LAK on r2SCAN geometries gives an H atom (neighbours Zn at 1.67 Å (which has 4 O), Zn at 1.71 Å (4 O); nearest O at 2.46 and 2.60 Å) at interstitial H (charge -1; as H on metal; nearest metals Zn at 1.7 Å, Zn at 1.7 Å, Zn at 2.4 Å, Zn at 2.5 Å and Zn at 3.0 Å) in amorphous InGaZnO₄ generated with a cooling rate of 270 K/ps (remark: such values missed their lab check, which had only other elements; a learned potential made the glass; usually not the lowest form at this charge; the sign means little, as η is near 1) a ²H quadrupole coupling constant C_Q of -0.037 MHz and an asymmetry parameter η of the electric field gradient tensor of 0.92.